Computed values

Within DFT-r2SCAN, rhombohedral CaNiSi2 (R-3m) is found to have a volume of 17.4 Å³/atom.
Ca8As5P (I-4) was studied in r²SCAN+rVV10, where its shear modulus equals 26.8 GPa, its Young's modulus equals 68.5 GPa, its Poisson ratio equals 0.28, its density equals 3.48 g/cm³, its hydrostatic bulk modulus equals 51.1 GPa and its universal anisotropy index equals 0.47.
Experiment gives NaNO3 (R-3c) a bulk modulus of 26.2 GPa. nitratine (NaNO3) (R-3c) was studied in DFT-r2SCAN, where its bulk modulus equals 32 GPa.
orthorhombic AgTeO2(NO3) (Pbcn) was studied in DFT-r2SCAN, where its mean Bader basin volume (Ag) equals 18.4 Å³, its mean Bader basin volume (N) equals 5.1 Å³, its mean Bader basin volume (Te) equals 16.7 Å³ and its mean Bader basin volume (O) equals 12.9 Å³.
Within DFT-r2SCAN, orthorhombic Sc5HfZr2 (Pbam) is found to have a states at the Fermi level per eV per atom of its element (Sc 3d) of 0.96, a states at the Fermi level per eV per atom of its element (Hf 5d) of 0.72 and a states at the Fermi level per eV per atom of its element (Zr 4d) of 1.55.
Within DFT-r2SCAN, U2PH2S (P-3m1) is found to have a wavelength (dip in reflectance) of 630 nm and a reflectance (dip in reflectance) of 24 %.
trigonal AcCoTcO6 (P312) was studied in r²SCAN+U, where its volume equals 13.2 Å³/atom.
Rh2Zn2Ga (P4/mbm) was studied in DFT-r2SCAN, where its reflectance (450 nm) equals 44 %, its reflectance (550 nm) equals 48 %, its reflectance (633 nm) equals 53 % and its reflectance (650 nm) equals 56 %.